Simulation summary

hexagonal cadmium selenide, N_{i} defect
functional: HSE06 hybrid DFT
remark: a lower state may be missing; spin-orbit coupling matters here, and is left out; this method missed its lab check
(+/0) CTL above the VBM: 0.90 eV
(+/0) CTL below the CBM: 0.68 eV

monoclinic Al7 N8 Sc1 (#8), P_{Al} defect, ordered-alloy cell, site 2a, N coordination number 4, mean interatomic distance to these N atoms 1.91 Å
functional: DD-RSH-CAM
remark: a charge may not be stable
(0/−) CTL above the VBM: 4.89 eV
(0/−) CTL below the CBM: 1.13 eV
(−/2−) CTL above the VBM: 5.00 eV
(−/2−) CTL below the CBM: 1.01 eV
(2−/4−) CTL above the VBM: 5.71 eV
(2−/4−) CTL below the CBM: 0.30 eV

alpha-quartz silica (#154), Ir_{i} defect, spin-polarized, total moment 0 μB at charge state -1 and 1 μB at charge state -2, not the lowest-energy structure but a metastable one at charge state -2
functional: r2SCAN meta-GGA
remark: one charge would lose its carrier to a band; this method missed its lab check
(−/2−) CTL above the VBM: 6.88 eV
(−/2−) CTL below the CBM: -0.27 eV

H-adatom-decorated Ta_W in isolated 1L 2H-WSe2
functional: dielectric-dependent range-separated hybrid r2SCAN
remark: the same atoms are lower as another defect; such values missed their lab check
(0/−) CTL above the VBM: 2.23 eV
(0/−) CTL below the CBM: 0.35 eV
ε(0/-1) − E_vac: -3.54 eV
(−/2−) CTL above the VBM: 2.77 eV
(−/2−) CTL below the CBM: -0.19 eV
ε(-1/-2) − E_vac: -3.00 eV

cuprite copper(I) oxide, C_{O} defect
functional: HSE06 hybrid DFT
remark: spin-orbit coupling matters here, and is left out
(0/−) CTL above the VBM: 0.87 eV
(0/−) CTL below the CBM: 1.16 eV
(−/2−) CTL above the VBM: 1.71 eV
(−/2−) CTL below the CBM: 0.32 eV

monoclinic HfO2 (P21/c), interstitial Au, net spin 1 μB at charge 0 and 0 μB at charge -1
functional: HISS
remark: one charge is never the lowest (negative U); this method missed its lab check
(0/−) CTL above the VBM: 4.24 eV
(0/−) CTL below the CBM: 2.33 eV

W_i within the layer of freestanding monolayer WS2 (2H phase) under a biaxial compressive strain of 2%
functional: HSE06 hybrid DFT
remark: the same atoms are lower as another defect; such values missed their lab check
(+/0) CTL above the VBM: 0.25 eV
(+/0) CTL below the CBM: 2.30 eV
ε(+1/0) − E_vac: -5.78 eV
(0/−) CTL above the VBM: 2.56 eV
(0/−) CTL below the CBM: -0.01 eV
ε(0/-1) − E_vac: -3.48 eV

2H-MoS2 (P63/mmc), La on Mo's site
functional: r2SCAN+rVV10 with HSE06 band edges
remark: not converged with the cell's size; less sure for a partly filled d or f shell; a charge may not be stable; this method missed its lab check
(2−/3−) CTL above the VBM: 1.36 eV
(2−/3−) CTL below the CBM: 0.11 eV

diamond-cubic germanium, H_{Ge} defect
functional: DD-RSH-CAM
remark: an unsure finite-size correction; spin-orbit coupling matters here, and is left out; may be too deep; this method missed its lab check
(0/−) CTL above the VBM: 0.03 eV
(0/−) CTL below the CBM: 0.68 eV

3C-gallium phosphide, W_{i} defect
functional: r2SCAN with HSE06 band edges
remark: a lower state may be missing; spin-orbit coupling matters here, and is left out; less sure for a partly filled d or f shell
(2+/+) CTL above the VBM: 0.52 eV
(2+/+) CTL below the CBM: 1.74 eV
(+/0) CTL above the VBM: 1.04 eV
(+/0) CTL below the CBM: 1.22 eV

anatase TiO2 (I41/amd), vacancy of Ti, in its lowest form at each charge
functional: DD-r2SCAN
remark: a doubtful state; not checked against measurements
(0/4−) CTL above the VBM: 1.95 eV
pressure coefficient of the (0/-4) transition level relative to the valence band maximum: -5 meV/GPa
pressure coefficient of the energy separation from the (0/-4) level up to the CBM: 4 meV/GPa

HfZrO4 (P-1), W on Hf's site, an ordered alloy
functional: DD-RSH-CAM
remark: spin-orbit coupling matters here, and is left out; less sure for a partly filled d or f shell
(2+/+) CTL above the VBM: 3.43 eV
(2+/+) CTL below the CBM: 3.09 eV
(+/0) CTL above the VBM: 4.00 eV
(+/0) CTL below the CBM: 2.52 eV
(0/−) CTL above the VBM: 5.92 eV
(0/−) CTL below the CBM: 0.59 eV

bixbyite In2O3 (Ia-3), interstitial N, in its lowest form at each charge
functional: DD-r2SCAN
remark: not checked against measurements
(2+/+) CTL above the VBM: 2.36 eV
pressure coefficient of the (+2/+1) transition level relative to the valence band maximum: -10 meV/GPa
pressure coefficient of the energy separation from the (+2/+1) level up to the CBM: 46 meV/GPa

substitutional Al on the Mo site in freestanding 2H-MoSe2 monolayer
functional: rev-vdW-DF2
remark: such values missed their lab check
(−/2−) CTL above the VBM: 1.58 eV
(−/2−) CTL below the CBM: -0.09 eV
ε(-1/-2) − E_vac: -3.95 eV

ordered inverse spinel zinc orthostannate (#91), Br_{O} defect, Wyckoff site 8d, coordinated by 3 Zn and 1 Sn at an average distance of 2.04 Å
functional: r2SCAN with HSE06 band edges + a hydrogenic model with r2SCAN's band mass
remark: the host's gap may be too narrow; this method missed its lab check
(+/0) CTL above the VBM: 3.24 eV
(+/0) CTL below the CBM: 0.03 eV

4H-silicon carbide (#186), F_{C}-B_{Si} complex, charge-state-specific ground-state geometry
functional: HSE06 hybrid DFT
remark: its two charges lie on unlike sites or axes; not checked against measurements
(2+/0) CTL above the VBM: 1.76 eV
pressure coefficient of the (+2/0) transition level relative to the valence band maximum: 3 meV/GPa
pressure coefficient of the energy separation from the (+2/0) level up to the CBM: -1 meV/GPa

Ge on Te's site in free-standing monolayer 2H-MoTe2
functional: rev-vdW-DF2
remark: such values missed their lab check
(0/−) CTL above the VBM: 1.00 eV
(0/−) CTL below the CBM: 0.10 eV
ε(0/-1) − E_vac: -4.08 eV
(−/2−) CTL above the VBM: 1.52 eV
(−/2−) CTL below the CBM: -0.42 eV
ε(-1/-2) − E_vac: -3.56 eV

wurtzite GaN (P63mc), F on N's site next to P on N's site, in its lowest form at each charge
functional: HSE06 hybrid DFT
remark: its two charges lie on unlike sites or axes; not checked against measurements
(2+/0) CTL above the VBM: 2.29 eV
pressure coefficient of the (+2/0) transition level relative to the valence band maximum: -4 meV/GPa
pressure coefficient of the energy separation from the (+2/0) level up to the CBM: 42 meV/GPa

Se monovacancy in free-standing puckered GeSe monolayer
functional: r2SCAN+rVV10+SOC
remark: such values missed their lab check
(+/0) CTL above the VBM: -0.11 eV
(+/0) CTL below the CBM: 1.68 eV
ε(+1/0) − E_vac: -5.08 eV
(0/−) CTL above the VBM: 1.07 eV
(0/−) CTL below the CBM: 0.50 eV
ε(0/-1) − E_vac: -3.90 eV

diamond cubic silicon (#227), Nb_{i} defect, charge-state-specific ground-state geometry
functional: HSE06 hybrid DFT
remark: the spin is unsure
(2+/+) CTL above the VBM: 0.22 eV
pressure coefficient of the (+2/+1) transition level relative to the valence band maximum: -16 meV/GPa
pressure coefficient of the energy separation from the (+2/+1) level up to the CBM: -2 meV/GPa
lab value: Si (Fd-3m): defect level above the valence band = 0.18 eV (single crystal, for Nb, double donor, interstitial, DLTS)

beta-gallium(III) oxide, Cu_{Ga} defect, Ga site, CN = 6 (O), d_avg = 2.00 Å, M = 2 μB (q = 0), 1 μB (q = -1)
functional: HISS
remark: this method missed its lab check
(0/−) CTL above the VBM: 2.29 eV
(0/−) CTL below the CBM: 3.10 eV

α-aluminium fluoride, S_{F} defect
functional: r2SCAN with HSE06 band edges
remark: the host's gap may be too narrow; this method missed its lab check
(+/0) CTL above the VBM: 3.68 eV
(+/0) CTL below the CBM: 6.84 eV
(0/−) CTL above the VBM: 6.50 eV
(0/−) CTL below the CBM: 4.01 eV

α-Si3N4 (P31c), Al on Si's site, on the 6c site with 4 N neighbours at a mean 1.73 Å
functional: DD-RSH-CAM
remark: a lower state may be missing; the carriers may be the host's own; a charge may not be stable; this method missed its lab check
(+/0) CTL above the VBM: 0.54 eV
(+/0) CTL below the CBM: 6.72 eV

InGaZnO4 (P2/m), Sn on Ga's site next to interstitial F, with its cations ordered, in its lowest form at each charge
functional: DD-r2SCAN
remark: not checked against measurements
(+/0) CTL above the VBM: 1.15 eV
pressure coefficient of the (+1/0) transition level relative to the valence band maximum: -30 meV/GPa
pressure coefficient of the energy separation from the (+1/0) level up to the CBM: 53 meV/GPa

substitutional point defect Mo_B in an unsupported h-BN monolayer
functional: HSE06 hybrid DFT
remark: such values missed their lab check
(+/0) CTL above the VBM: 0.78 eV
ε(+1/0) − E_vac: -5.79 eV

Re on Hf's site in free-standing monolayer 1T-HfS2
functional: r2SCAN+rVV10+SOC
remark: such values missed their lab check
(2+/+) CTL above the VBM: -0.54 eV
(2+/+) CTL below the CBM: 2.10 eV
ε(+2/+1) − E_vac: -7.18 eV
(+/0) CTL above the VBM: -0.11 eV
(+/0) CTL below the CBM: 1.68 eV
ε(+1/0) − E_vac: -6.75 eV

rutile SnO2 (P42/mnm), interstitial Ag
functional: G₀W₀@r2SCAN + r2SCAN relaxation energies
remark: a lower state may be missing; less sure for a partly filled d or f shell; an unsure finite-size correction; the host's gap may be too narrow; not converged with the cell's size; not checked against measurements
(3+/2+) CTL above the VBM: 0.42 eV

monoclinic Al3 N4 Y1 (#8), F_{i} defect, ordered alloy
functional: DD-RSH-CAM
remark: a lower state may be missing; the guest may have taken a host atom's site; this method missed its lab check
(2+/+) CTL above the VBM: 1.53 eV
(2+/+) CTL below the CBM: 2.74 eV
(+/−) CTL above the VBM: 2.18 eV
(+/−) CTL below the CBM: 2.08 eV

corundum (aluminum oxide), Rh_{Al} defect, spin-polarized, total moment 1 μB at charge state -1 and 2 μB at charge state -2
functional: r2SCAN meta-GGA
remark: this method missed its lab check
(−/2−) CTL above the VBM: 5.37 eV
(−/2−) CTL below the CBM: 1.78 eV

α-tellurium dioxide, S_{O} defect
functional: DD-RSH-CAM
remark: the host's gap may be too wide
(4+/0) CTL above the VBM: 1.71 eV
(4+/0) CTL below the CBM: 3.22 eV
(0/2−) CTL above the VBM: 3.66 eV
(0/2−) CTL below the CBM: 1.27 eV

gallium antimonide-I, Ru_{i} defect
functional: r2SCAN+rVV10 with HSE06 band edges
remark: an unsure finite-size correction; a lower state may be missing; spin-orbit coupling matters here, and is left out; less sure for a partly filled d or f shell; the guest may have taken a host atom's site
(+/0) CTL above the VBM: 0.23 eV
(+/0) CTL below the CBM: 0.65 eV

YAG (YAG) (#230), C_{O} defect
functional: r2SCAN with HSE06 band edges
remark: the host's gap may be too narrow
(−/2−) CTL above the VBM: 5.04 eV
(−/2−) CTL below the CBM: 1.21 eV